| Crystal | Symmetry | Case | Method | Result |
|---|---|---|---|---|
| MgYAu2 | #123 | - | r²SCAN | mean atomic volume 20.4 Å³ per atom |
| S | I4/mmm | at 2 GPa | optPBE-vdW | density of states N(E) averaged over approximately E_F ± 0.2 eV 0.338 states/eV per atom; mean Fermi speed 8.506 10⁵ m/s |